Calculated properties

With ωB97M-V/SMD//B3LYP-D4, we obtain for TS2 of aqueous Si-N scission by HF₂⁻ (silicon nitride modeled as the cluster Si(NH₂)₃-NH₂) (2 further explicit waters, etchant at 1 mol/L, associative path; at this point: Si-N breaks) a WBI of the Si–N bond to the leaving group of 0.14, an IAO-derived charge of the silicon center of 1.82 e and an IAO atomic charge on the departing N atom of -0.84 e.
Calculations on the third transition state in the aqueous cleavage of the Si-N bond of Si(NH2)F2-NHSiH3 (a cluster model of silicon nitride) by HF with HCl (3 further explicit waters, etchant at 1 mol/L, its parts already together, associative path; at this point: Si-O forms) with ωB97M-V/SMD//B3LYP-D4 yield a WBI of the Si–N bond to the leaving group of 0.53, an IAO-derived charge of the silicon center of 2.00 e, an IAO atomic charge on the departing N atom of -0.94 e and a Si-O Wiberg bond order (forming bond) of 0.05.
With ωB97M-V/SMD//B3LYP-D4, we obtain for TS3 for Si–N cleavage in SiF₃-N(SiH₃)₂ (Si3N4 cluster model) by HF₂⁻ in water (2 further explicit waters, etchant at 1 mol/L, associative path; at this point: 2 H transfers) a WBI of the Si–N bond to the leaving group of 0.56, an IAO-derived charge of the silicon center of 1.95 e and an IAO atomic charge on the departing N atom of -1.33 e.
With ωB97M-V/SMD//B3LYP-D4, we obtain for the first transition state in the aqueous cleavage of the Si-N bond of Si(NHSiH3)F2-NHSiH3 (a cluster model of silicon nitride) by two HF (3 further explicit waters, etchant at 1 mol/L, its parts already together, associative path; at this point: Si-F forms and H transfer) a WBI of the Si–N bond to the leaving group of 0.81, an IAO-derived charge of the silicon center of 1.93 e, an IAO atomic charge on the departing N atom of -1.20 e and a Si-F Wiberg bond order (forming bond) of 0.13.
With ωB97M-V/SMD//B3LYP-D4, we obtain for TS4 of Si-N bond breaking in Si(CH₃)(NH₂)₂-NHSiH₃ (SiCN cluster model) by the H₂F₃⁻ anion in water (3 further explicit waters, etchant at 1 mol/L, associative path; at this point: H transfer) a WBI of the Si–N bond to the leaving group of 0.50, an IAO-derived charge of the silicon center of 1.73 e and an IAO atomic charge on the departing N atom of -1.02 e.
With ωB97M-V/SMD//B3LYP-D4, we obtain for the first intermediate in the aqueous cleavage of the Si-N bond of Si(OSiH3)(NH2)2-NHSiH3 (a cluster model of silicon oxynitride) by HF with HCl (3 further explicit waters, etchant at 1 mol/L, its parts already together, associative path; at this point: adduct) a WBI of the Si–N bond to the leaving group of 0.83, an IAO-derived charge of the silicon center of 1.83 e, an IAO atomic charge on the departing N atom of -1.17 e and a WBI(Si–F, new bond) of 0.49.
Calculations on the first transition state in the aqueous cleavage of the Si-N bond of Si(OSiH3)2(NH2)-NHSiH3 (a cluster model of silicon oxynitride) by HF with H3PO4 (3 further explicit waters, etchant at 1 mol/L, its parts already together, associative path; at this point: Si-O forms) with ωB97M-V/SMD//B3LYP-D4 yield a WBI of the Si–N bond to the leaving group of 0.83, an IAO-derived charge of the silicon center of 1.86 e, an IAO atomic charge on the departing N atom of -1.18 e and a Si-O Wiberg bond order (forming bond) of 0.13.
With ωB97M-V/SMD//B3LYP-D4, we obtain for the second transition state in the aqueous cleavage of the Si-N bond of Si(CH3)(OH)2-NHSiH3 (a cluster model of SiCN) by two HF (3 further explicit waters, etchant at 1 mol/L, its parts already together, associative path; at this point: Si-N breaks) a WBI of the Si–N bond to the leaving group of 0.17, an IAO-derived charge of the silicon center of 1.85 e and an IAO atomic charge on the departing N atom of -0.98 e.
With ωB97M-V/SMD//B3LYP-D4, we obtain for the third transition state in the aqueous cleavage of the Si-N bond of SiF3-N(SiH3)2 (a cluster model of silicon nitride) by water (helped by acetic acid) (3 further explicit waters, etchant at 1 mol/L, associative path; at this point: H transfer) a WBI of the Si–N bond to the leaving group of 0.58, an IAO-derived charge of the silicon center of 1.97 e and an IAO atomic charge on the departing N atom of -1.22 e.
Calculations on TS-2 of aqueous HF₂⁻ attack, with NH₄⁺, cleaving the Si–N bond in Si(CH₂SiH₃)(OH)₂-NHSiH₃, a SiCN cluster model (3 further explicit waters, etchant at 1 mol/L, its parts already together, associative path; at this point: Si-N breaks) with ωB97M-V/SMD//B3LYP-D4 yield a WBI of the Si–N bond to the leaving group of 0.19, an IAO-derived charge of the silicon center of 1.83 e and an IAO atomic charge on the departing N atom of -0.98 e.
Calculations on the third transition state in the aqueous cleavage of the Si-N bond of SiF₃-N(SiH₃)₂ (a cluster model of silicon nitride) by F⁻ (4 further explicit waters, etchant at 1 mol/L, associative path; at this point: 3 H transfers) with ωB97M-V/SMD//B3LYP-D4 yield a WBI of the Si–N bond to the leaving group of 0.52, an IAO-derived charge of the silicon center of 1.92 e and an IAO atomic charge on the departing N atom of -1.30 e.
Calculations on the first intermediate in the aqueous cleavage of the Si-N bond of Si(NH2)F2-NHSiH3 (a cluster model of silicon nitride) by HF with H3PO4 (3 further explicit waters, etchant at 1 mol/L, its parts already together, associative path; at this point: adduct) with ωB97M-V/SMD//B3LYP-D4 yield a WBI of the Si–N bond to the leaving group of 0.81, an IAO-derived charge of the silicon center of 1.91 e, an IAO atomic charge on the departing N atom of -1.19 e and a WBI(Si–O, new bond) of 0.62.